{"compound": "amorphous phase of In-Ga-Zn-O with 2:1:3 cation stoichiometry", "system": "Zn atom (bonded to 4 O; 2.87 Å from the defect) at an O vacancy holding one H (charge -1; as H on metal; the missing O was bonded to 2 In and 2 Zn; nearest metals Zn at 1.5 Å, In at 1.7 Å, Zn at 2.1 Å, In at 2.5 Å and In at 3.5 Å)", "method": "LAK on r²SCAN geometries", "remark": "such values missed their lab check; a learned potential made the glass; it may ionize in a larger cell; metals trap two of the electrons, and in HSE06 such forms are almost never as stable as charge +1", "zinc-67 quadrupolar coupling C_Q [MHz]": -18.7}
{"compound": "non-crystalline In-Zn oxide of metal composition In:Zn = 1:5", "system": "Zn atom (bonded to 4 O; 3.87 Å from the defect) at an O vacancy holding two H (charge 0; as two H on metals; the missing O was bonded to 4 Zn; nearest metals Zn at 1.9 Å, Zn at 1.9 Å, Zn at 2.3 Å, Zn at 2.4 Å and Zn at 3.1 Å)", "method": "HSE06 on r²SCAN geometries", "remark": "such values missed their lab check; a learned potential made the glass", "zinc-67 quadrupolar coupling C_Q [MHz]": 37.5}
{"compound": "non-crystalline Ga-Zn oxide of metal composition Ga:Zn = 1:2", "system": "Zn atom (bonded to 4 O; 3.64 Å from the defect) at interstitial H (charge -1; as a hydroxyl; nearest metals Zn at 2.4 Å, Zn at 2.6 Å, Zn at 2.6 Å, Zn at 2.6 Å and Zn at 2.7 Å)", "method": "HSE06 on r²SCAN geometries", "remark": "such values missed their lab check; a learned potential made the glass; metals trap two of the electrons, and in HSE06 such forms are almost never as stable as charge +1; includes a lasting rearrangement of the glass", "zinc-67 quadrupolar coupling C_Q [MHz]": 32.8}
{"compound": "non-crystalline Ga-Zn oxide of metal composition Ga:Zn = 1:1", "system": "Zn atom (bonded to 3 O; to 4 O without the defect; 2.66 Å from the defect) at an O vacancy (charge +2; the missing O was bonded to 4 Zn; nearest metals Zn at 2.3 Å, Zn at 2.5 Å, Zn at 2.7 Å, Zn at 2.7 Å and Ga at 3.3 Å)", "method": "HSE06 on r²SCAN geometries", "remark": "such values missed their lab check; a learned potential made the glass", "zinc-67 quadrupolar coupling C_Q [MHz]": 44.1}